Task: estimate the PBE+D3(BJ) result for a 2D sheet of monoclinic InGa2Se2S in Cm (2 layers).
Answer: average nearest-neighbor distance 2.443 Å, geometric thickness (center to center of the outermost atoms) 13.29 Å and mean interlayer distance 8.046 Å

Q: What does PBE give for the (11-20) facet of hexagonal BaCuP in P63/mmc (4.2 Å film)?
A: The average nearest-neighbor distance is 2.513 Å, the separation of the film's two opposite outermost atomic planes is 2.421 Å and the minimum atomic pair distance r_min is 2.197 Å.

Task: estimate the PBE+D3(BJ) result for a sheet of W2S3Se in Cm (3 layers).
Answer: average nearest-neighbor distance 2.428 Å, geometric thickness (center to center of the outermost atoms) 15.66 Å and mean interlayer distance 6.178 Å

Task: estimate the rev-vdW-DF2 result for a 2D sheet of tetragonal CuSn3O4 in I4mm (1 layer).
Answer: average nearest-neighbor distance 2.058 Å, geometric thickness (center to center of the outermost atoms) 2.416 Å and a 5.385 Å

Task: estimate the PBE result for the (11-20) facet of rhombohedral CaCN2 in R-3m (3.7 Å film).
Answer: average nearest-neighbor distance 1.501 Å, separation of the film's two opposite outermost atomic planes 1.926 Å and minimum atomic pair distance r_min 1.234 Å

Task: estimate the PBEsol result for the (001) facet of orthorhombic MgPb in Pmma (10.7 Å film).
Answer: average nearest-neighbor distance 3.149 Å, separation of the film's two opposite outermost atomic planes 7.927 Å and minimum atomic pair distance r_min 3.125 Å

Q: What does PBE give for a slab model of the (100) surface of SiO2 (about 8 Å thick, with S for the outermost O)?
A: The average nearest-neighbor distance is 1.740 Å, the geometric thickness (center to center of the outermost atoms) is 5.394 Å and the distance from a substituted site to the nearest host atom in the film is 2.076 Å.

Task: estimate the LDA result for the (10-10) surface of TiS in P63/mmc (13.8 Å film).
Answer: average nearest-neighbor distance 2.386 Å, separation of the film's two opposite outermost atomic planes 12.92 Å and minimum atomic pair distance r_min 2.303 Å

Task: estimate the PBEsol result for the (11-20) facet of rhombohedral MgZnTe2 in R3m (8.8 Å film).
Answer: average nearest-neighbor distance 2.633 Å, separation of the film's two opposite outermost atomic planes 7.362 Å and minimum atomic pair distance r_min 2.571 Å

Q: What does r2SCAN give for the (010) facet of monoclinic HfSnO4 in P21/c (7.2 Å film)?
A: The average nearest-neighbor distance is 1.998 Å, the separation of the film's two opposite outermost atomic planes is 6.794 Å and the minimum atomic pair distance r_min is 1.959 Å.

Task: estimate the PBEsol result for the (100) facet of orthorhombic TiTaCo2Si2 in Pmn21 (7.3 Å film).
Answer: average nearest-neighbor distance 2.328 Å, separation of the film's two opposite outermost atomic planes 5.862 Å and minimum atomic pair distance r_min 2.234 Å

Q: What does PBE give for the (001) surface of CdHfO3 in C2/m (7.1 Å film)?
A: The average nearest-neighbor distance is 2.048 Å, the separation of the film's two opposite outermost atomic planes is 4.764 Å and the minimum atomic pair distance r_min is 1.901 Å.

Task: estimate the PBEsol result for the (100) facet of monoclinic Sc5AlN6 in C2/m (19.9 Å film).
Answer: average nearest-neighbor distance 2.153 Å, separation of the film's two opposite outermost atomic planes 17.53 Å and minimum atomic pair distance r_min 2.088 Å

Q: What does PBEsol give for the (11-20) facet of rhombohedral NiAl3 in R-3m (5.6 Å film)?
A: The average nearest-neighbor distance is 2.469 Å, the separation of the film's two opposite outermost atomic planes is 4.320 Å and the minimum atomic pair distance r_min is 2.318 Å.

Task: estimate the PBE result for the (110) facet of monoclinic Pb5S2Se3 in C2/m (8.2 Å film).
Answer: average nearest-neighbor distance 2.782 Å, separation of the film's two opposite outermost atomic planes 7.027 Å and minimum atomic pair distance r_min 2.694 Å

Q: What does PBEsol give for the (100) facet of monoclinic RuCoSi2 in P21 (4.6 Å film)?
A: The average nearest-neighbor distance is 2.308 Å, the separation of the film's two opposite outermost atomic planes is 3.329 Å and the minimum atomic pair distance r_min is 2.298 Å.